Calculated properties

Within r²SCAN, IrNiCrMo (Pmmm, orthorhombic) is found to have a local magnetic moment on Mo of -0.64 μ_B, a local magnetic moment on Cr of 1.94 μ_B, a local magnetic moment on Ni of -0.25 μ_B and a local magnetic moment on Ir of -0.09 μ_B.